Simulation summary

According to r2SCAN on HSE06 geometries, the silver-lithium pair (Ag_Zn–Li_Zn) in ZnO (zinc monoxide) (charge 0, spin 1, about Cs symmetry, nucleus: Zn with 4 O at 1.96 to 1.98 Å, 3.28 Å from the atom with the most spin, mean of 2 alike) has a CQ(⁶⁷Zn) of 4.69 MHz and a Voronoi atomic spin population ρ of 0.010 electrons.
According to PBEsol on HSE06 geometries, the zinc-zinc pair (Zn_Al–Zn_Al) in AlN (aluminium nitride) (charge 0, spin 1, about Cs symmetry, nucleus: Zn with 4 N at 1.97 to 2.20 Å, part of the defect, 2.2 Å from the atom with the most spin) (remark: not a gapped ground state in this method; sensitive to the k-mesh) has a CQ(⁶⁷Zn) of 37.0 MHz and a Voronoi atomic spin population ρ of 0.066 electrons.